| Compound | Symmetry | Functional | Result |
|---|---|---|---|
| Ba2SrCaCu | P4/mmm | r²SCAN | unscreened plasma energy of the conduction electrons 2.42 eV; smallest principal value of unscreened ħω_p 2.36 eV; lowest plasmon excitation energy 7.26 eV; −Re(ε)/Im(ε) at a wavelength of 633 nm 1.2; solar energy absorption of an opaque layer 38 %; daylight transmittance of a 10 nm film 58 % |
| Ti₄HgGaN₂ | P6̄m2 | r²SCAN | unscreened plasma energy of the conduction electrons 2.43 eV; smallest principal value of unscreened ħω_p 1.61 eV; lowest plasmon excitation energy 14.96 eV; −Re(ε)/Im(ε) at a wavelength of 633 nm 0.01; solar energy absorption of an opaque layer 43 %; daylight transmittance of a 10 nm film 23 % |
| Y₆AuSe₃S₂ | C2/m | r²SCAN | unscreened plasma energy of the conduction electrons 2.42 eV; smallest principal value of unscreened ħω_p 2.21 eV; lowest plasmon excitation energy 16.43 eV; −Re(ε)/Im(ε) at a wavelength of 633 nm 0.48; solar energy absorption of an opaque layer 49 %; daylight transmittance of a 10 nm film 51 % |
| Hf4Fe3Cu | P4/mmm | r²SCAN | unscreened plasma energy of the conduction electrons 3.65 eV; smallest principal value of unscreened ħω_p 2.65 eV; lowest plasmon excitation energy 15.87 eV; solar energy absorption of an opaque layer 46 %; daylight transmittance of a 10 nm film 26 %; width of the hyperbolic region 0.00 eV |